Simulation summary

Formula & Case & Theory & Remark & DW width 2ξ from tanh fit [angstrom] \\
\hline
180° polarization domain wall with (110) as its wall plane in ferroelectric tetragonal BaTiO₃ & under -1.5% biaxial strain in the plane normal to the polar axis & r²SCAN & the same calculation in r2SCAN+rVV10 missed its lab check & 3.1 \\
180° (101̄0) wall in R3c-structured LiTaO₃ & X-type domain wall, biaxial strain +1% (⊥ c) & r²SCAN+rVV10 & - & 2.3 \\
the 180° domain wall on (110) in tetragonal PbTiO3 & - & r²SCAN+rVV10 & this method missed its lab check & 2.7 \\